Computed values

crystal  space group  system  functional  result
antiperovskite Ni3CdN(100) surface  -  -  r2SCAN  adsorption energy E_ads of H at the r2SCAN level -0.48 eV
monoclinic Ta3MoS8  Cm, no. 8  -  r2SCAN+rVV10  sliding barrier ΔE_slide 1.75 meV/Å²; interlayer sliding barrier (at the harder gap if there are two) 1.75 meV/Å²
rhombohedral Mg7Hg8TcSe8S8  R3m, no. 160  -  r2SCAN  enthalpy of formation -0.76 eV atom⁻¹
orthorhombic LiMg2InO4  Cmmm, no. 65  -  r2SCAN+rVV10  magnetic moment 0.00 μB per atom
monoclinic Zr36Au16C18PS  Pm, no. 6  -  r2SCAN  theoretical density 9.17 g/cm³; E_hull (compound itself excluded from the hull) 87 meV/atom; cohesive energy 6.41 eV atom⁻¹; electronic density of states at the Fermi level N(E_F) 0.68 per eV per atom
hexagonal ZrFeP  P-62m, no. 189  -  r2SCAN  shear modulus 100 GPa; elastic modulus (E) 251 GPa
CaTbAlTe4  Pnma  -  r2SCAN+rVV10  enthalpy of formation -1.33 eV atom⁻¹
rhombohedral Cd(OH)Cl  R3m, no. 160  gap: HSE06, wavelength: 589, thickness: 500  r2SCAN+rVV10 with independent particles and HSE06's gap, at 589 nm  n at 589 nm (for ħω < direct E_g) 1.86; double refraction at 589 nm (if that is longer than the direct-gap wavelength) 0.019